RuPt (C2/m, monoclinic); LDA (remark: doubtful: it includes the strain energy of another functional's geometry); enthalpy of mixing ΔH_mix with respect to pure P63/mmc ruthenium and P63/mmc platinum 54.25 meV per atom